Simulation summary

crystal & symmetry & system & method & result \\
\hline
wurtzite GaN & - & interstitial N complexed with Fe substituting for Ga (N$_{i}$–Fe$_{Ga}$), charge -1, spin 3/2, about Cs symmetry, nucleus: Ga with 4 N at 1.91 to 1.98 Å, 3.24 Å from the atom with the most spin, mean of 2 alike & HSE & C$_{Q}$(⁶⁹Ga) -13.5 MHz; η$_{Q}$ 0.46; ∫(ρ↑ − ρ↓) dV over the atom's Voronoi cell 0.005 electrons; s-projected spin magnetization within the atom's PAW sphere 0.001 electrons; atomic p spin population ρ$_{p}$ (PAW sphere) 0.002 electrons; N$_{d}$↑ − N$_{d}$↓ in the atom's PAW sphere 0.001 electrons \\
β-Ga2O3 & C2/m & Mo on Ga's site, charge +2, spin 1/2, on the Ga site with 6 O at a mean 2.00 Å, about Cs symmetry, nucleus: Ga with 4 O at 1.82 to 1.91 Å, 3.52 Å from the atom with the most spin, mean of 2 alike & PBEsol on HSE06 geometries & C$_{Q}$(⁶⁹Ga) 22.8 MHz; ∫(ρ↑ − ρ↓) dV over the atom's Voronoi cell 0.001 electrons \\